| Compound | Case | Functional | Remark | Initial-state In 1s binding energy relative to the average for indium in the defect-free film [eV] | In 1s BE shift (initial state only, same atom, defective minus pristine) [eV] |
|---|---|---|---|---|---|
| amorphous InGaZnO4 (cooled at 3 K/ps) | In atom (bonded to 5 O and 1 H; to 5 O without the defect; 2.18 Å from the defect) at interstitial H (charge -1; as H on metal; nearest metals Zn at 1.7 Å, Zn at 1.9 Å, In at 2.2 Å, Ga at 2.7 Å and Ga at 3.1 Å) | r²SCAN | not checked against measurements; a learned potential made the glass; usually not the lowest form at this charge; includes a lasting rearrangement of the glass; without the cell's charged background, about 0.2 eV higher per unit of positive charge; with the core hole its sign may differ | 0.06 | -0.21 |